Calculated properties

When an O vacancy near the interface of orthorhombic HfO2(100) on amorphous Al2O3 (2.8 Å into the orthorhombic HfO2 from interface 2, at a site bonded to 4 Hf) is calculated with hybrid DFT (HSE06) (remark: one site in one model; a metastable level; a nearby site is lower; a lower state of another sort isn't counted; this method missed its lab check; includes rebonding), the vertical level above valence band of orthorhombic HfO2 (charge +2 to +1) is 5.21 eV, the relaxation energy after the vertical transition (charge +2 to +1) is 1.42 eV, the vertical level above valence band of orthorhombic HfO2 (charge +1 to +2) is 2.18 eV, the relaxation energy after the vertical transition (charge +1 to +2) is 1.61 eV and the mass-weighted displacement ΔQ between the charge states (+2/+1) is 5.9 amu^½ Å.